Calculated properties

| formula | case | method | result |
|---|---|---|---|
| [Pt(HSO4)(H2O)3]⁺ in aqueous solution | square planar, singlet, ligand bound by 1 sulfuryl O, protonated at sulfuryl O; ligand, in any protonation state: sulfate | ωB97M-V/SMD//B3LYP-D4 with no outer waters | intrinsic atomic orbital charge on Pt 0.96 e; intrinsic atomic orbital charge on the hydrogen sulfate ligand -0.66 e; mean intrinsic atomic orbital charge per water ligand 0.23 e; intrinsic atomic orbital charge on the most positive H 0.459 e |
| [Pt(C2H4NO2)(OH)3(H2O)]⁰(aq) | octahedral, singlet, ligand bound by 1 amine N and 1 carboxyl O; ligand, in any protonation state: glycinate | ωB97M-V/SMD//B3LYP-D4 with no outer waters | intrinsic atomic orbital charge on Pt 1.69 e; intrinsic atomic orbital charge on the glycinate ligand -0.35 e; mean intrinsic atomic orbital charge per hydroxide ligand -0.52 e; intrinsic atomic orbital charge on the water ligand 0.21 e; intrinsic atomic orbital charge on the most positive H 0.452 e |